Computed values

formula & symmetry & case & method & remark & formation energy [eV] \\
\hline
N3 Ta1 W2 & R32, no. 155 & neutral missing Ta atom (V$_\text{Ta}$), 24-atom supercell, elemental reference states & r2SCAN+rVV10 & doubtful: it includes the strain energy of another functional's geometry & -0.02 \\
ordered GaP$_{0.25}$As$_{0.75}$ & Amm2, no. 38 & neutral P self-interstitial (P$_\text{i}$), 32-atom supercell, elemental reference states & DFT (PBE) & doubtful: it includes the strain energy of another functional's geometry & 3.53 \\
Y2GeSiO7 & Cm & neutral Y vacancy, 33-atom cell, from the pure elements & DFT (PBEsol) & - & 14.94 \\
GeSi3O8 & Cmmm & neutral Si vacancy (site 1 of 2), 24-atom cell, from the pure elements & DFT-LDA & doubtful: it includes the strain energy of another functional's geometry & 14.39 \\